Q: What does r²SCAN+rVV10 give for the (310) surface of Al5As3Se3 [Cm] (remark: may be polar)?
A: The surface energy σ is 0.78 J m⁻².

Task: estimate the DFT (r2SCAN) result for the (10-11) surface of Ba24Rh(BO3)8P7 [P-3m1] (remark: may be polar).
Answer: surface energy σ 0.90 J m⁻²